Simulation summary

We ran DFT-HSE06 on AlSb (110) [F-43m] on a CuInTe2 (110) [I-42d] substrate, fit 2 (remark: this method missed its lab check) and found that its VBO (AlSb − CuInTe2) is -0.05 eV and its CBO (AlSb − CuInTe2) is 0.68 eV. When a SrZnO2 (101) [Pnma]/InGaSb2 (100) [P-4m2] [zincblende (110)] junction is calculated with r2SCAN+rVV10, the ideal work of separation (W_sep) is 0.56 J/m2, the shortest distance across the interface is 2.13 angstrom and the interfacial dipole energy is -0.61 eV. When an a-Hf0.6Si0.4O1.45N0.36/InAlAs2 gate stack is calculated with DFT-r2SCAN (remark: a learned potential made the glass; this method failed its lab check), the gate insulator density ρ_ins is 6.475 g/cc and the relative permittivity of the insulating film at optical frequencies is 3.710. When a W2B (001) [I4/mcm]/Rb2Se3 (010) [Cmc21] junction is calculated with r2SCAN+rVV10, the shortest distance across the interface is 2.51 angstrom and the interfacial dipole energy is 2.42 eV. When CdTe (110) contacted by HfB2 is calculated with DFT-r2SCAN, the interface energy E_int is 1.86 J/m2. When a MgO (100) [Fm-3m]/BaO (100) [Fm-3m] junction is calculated with r2SCAN+rVV10, the ideal work of separation (W_sep) is 0.47 J/m2, the shortest distance across the interface is 2.13 angstrom and the interfacial dipole energy is 1.06 eV. When the junction between GaAs and Al0.9375Ga0.0625As on a (001) Al0.9375Ga0.0625As substrate is calculated with HSE06 + spin-orbit coupling, the CBO (Al0.9375Ga0.0625As − GaAs) is 0.155 eV, the VBO (GaAs − Al0.9375Ga0.0625As) is 0.564 eV, the computed band gap Eg of GaAs is 1.271 eV and the computed band gap Eg of Al0.9375Ga0.0625As is 1.990 eV. When Si→As substitution at the Pt2Si(001)/Si(001) junction interface (sheet concentration of 1.69×10¹⁴ atoms/cm²) is calculated with DFT-HSE06 (remark: the contact is strongly strained; an idealized interface; the same calculation in r2SCAN failed its lab check), the impurity energy at the interface relative to the Si interior is -0.30 eV, the impurity segregation energy (interface minus bulk Pt2Si) is -1.45 eV and the impurity energy in bulk Pt2Si relative to bulk silicon is 1.15 eV.